First-principles data

With BEEF-vdW on rev-vdW-DF2 geometries, we obtain for an ordered monolayer of the thiol C18H38S (R-SH → RS* + ½ H2, R = octadecyl) on bare (110)-oriented RuAl surface (3.19 molecules/nm², 2 per cell) (remark: this kind of calculation missed its lab check; r2SCAN+rVV10's magnetism here may be an artefact; such changes were mostly too negative) a change in work function after coating (Δφ) of -0.94 eV. With DFT (PBEsol), we obtain for the band of the symmetric N-C stretch of CH3 bonded to N (mixed with the rock of CH3 bonded to N; the higher in wavenumber of 2 such; one mode per cell) at the reacting site after the step SiMe2(NMe2)2 → SiMe2(NMe2)* + NMe2* on adsorbate-free α-Al2O3(0001) (cell area 1.4 nm²) (remark: other bonds also changed, which the equation doesn't show; the product may have lower forms) a mean bond distance of the stretching bonds of 1.441 Å. With r²SCAN on HSE06 geometries, we obtain for Sc on the Al site adjacent to Be on the Al site in AlN (charge 0, spin 1/2, about C1 symmetry, nucleus: Sc with 4 N at 2.04 to 2.08 Å, part of the defect, 3.78 Å from the atom with the most spin) (remark: not checked against measurements) a ⁴⁵Sc quadrupolar coupling constant CQ of -10.9 MHz. Calculations on the recoil ejection of HfCl from the surface of aminated monoclinic HfO2(001), with 3.8 bridging NH2 and 3.8 bridging OH per nm², then modified (NH2 replaced by Cl: 0.9 per nm²) (kick along the outward normal to the group HfCl as a whole, which has 5 Hf-O bonds to the surface and whose Hf lies 2.54 Å below the highest atom, 1.06 nm² cell at 0 K) with r²SCAN molecular dynamics (remark: not checked against measurements) yield an estimated asymptotic outward kinetic energy of HfClO2 for an initial recoil energy of 28.57 eV of 12.31 eV. Calculations on Ni on the Si site in N2OSi2 in Cmc21, orthorhombic (charge state -1, total spin 3/2, approximate point group C1) with HSE06 hybrid DFT yield a spin population summed over all N atoms of 0.65 electrons, a spin population summed over all Ni atoms of 2.07 electrons, a spin population summed over all O atoms of 0.21 electrons and a spin population summed over all Si atoms of 0.07 electrons. Calculations on the reaction Ir(CH2CHCH2)2* + O* → Ir(CH2CHCH2)(CH2CHCH)* + OH* on the Ir(100) surface with RPBE//rev-vdW-DF2 (remark: this method puts whole depositions too far uphill) yield a ΔE_rxn (species adsorbed separately) of -0.59 eV. Calculations on S on O's site in α-quartz GeO2 in P3121 (in its lowest form at each charge) with HSE06 hybrid DFT (remark: not checked against measurements) yield a ΔEf (q = 0) at a hydrostatic volume change ΔV/V0 = -1.5% of 63 meV, a ΔEf (q = 0) at a hydrostatic volume change ΔV/V0 = +1.5% of -60 meV, a change in defect formation energy at -2% biaxial strain in the (001) plane for charge state 0 of 123 meV, a change in defect formation energy at +2% biaxial strain in the (001) plane for charge state 0 of -115 meV, a formation energy at -1% strain under [100] uniaxial stress relative to the unstrained crystal, charge state 0, energetically most favourable orientation of 8 meV and a formation energy at +1% strain under [100] uniaxial stress relative to the unstrained crystal, charge state 0, energetically most favourable orientation of -47 meV. With DD-RSH-CAM, we obtain for S on the O site in normal spinel Al2MgO4 a distance between S and its nearest neighbor O in the +4 charge state of 1.62 Å, a distance of the S atom from the lattice site, charge +4 of 1.70 Å, a distance between S and its nearest neighbor O in the +2 charge state of 1.72 Å, a distance of the S atom from the lattice site, charge +2 of 0.64 Å, a distance between S and its nearest neighbor Al in the 0 charge state of 2.23 Å and a distance of the S atom from the lattice site, charge 0 of 0.36 Å. With DFT (PBEsol), we obtain for the band of the bend of OH bonded to Ga and In (the lower in wavenumber of 2 such; one mode per cell) at the reacting site after the step O-GaMe2* + H2O → O-GaMe(OH)* + CH4 (earlier: GaMe3 binds at O-H and loses Me as CH4) on a-InGaZnO4 with 6.9 surface OH sites per nm² (cell area 1.2 nm²) (remark: not checked against measurements; one small patch, and a learned potential made the glass; the product may have lower forms; rough, from few k-points) an IIR per cell (in-plane, x + y) of 41 km/mol. Calculations on a single Cl atom on free-standing monolayer hexagonal BN with a one-ring nanopore of six missing atoms, rimmed by 6 atoms each with one H (at the transition state for permeation) with HSE06-D3(BJ) on r²SCAN+rVV10 geometries yield a net spin magnetic moment μs of 1 Bohr magnetons and a computed band gap at Γ for a periodic sheet of 72 atoms of 1.92 eV. With HSE06 + one-dimensional multiphonon theory, we obtain for Hg on the Ti site in antiferrodistortive O3SrTi (total magnetic moment 0 μB for q = 0 and 1 μB for q = -1, metastable configuration at q = 0) (remark: one charge is never the lowest (negative U); depends on the cell's size; may include a distortion of the host itself; such values missed their lab check badly, and real capture can be far faster) an electron capture cross section by direct multiphonon emission at room temperature for the defect in charge state 0 of 1.4e-17 cm², an electron capture cross section by direct multiphonon emission at 150 K for the defect in charge state 0 of 6.4e-18 cm², an electron capture cross section by direct multiphonon emission at 450 K for the defect in charge state 0 of 3.2e-17 cm², an electron trapping coefficient at room temperature via direct multiphonon emission, trap charge state 0 prior to capture of 1.6e-10 cm³/s and a thermal activation energy of σn near 300 K, electron capture at q = 0 of 0.05 eV. With LAK on r²SCAN geometries, we obtain for Be-doped GaSb (F-43m, 2.7×10²⁰ cm⁻³, 1.56% of Ga sites substituted) (periodically repeated neutral impurity, at the pure host's r2SCAN+rVV10 lattice constants, SOC not included) (remark: not checked against measurements) a valence band maximum relative to the Fermi level in the undoped crystal with the same hole density and a uniform neutralising background of 0.164 eV.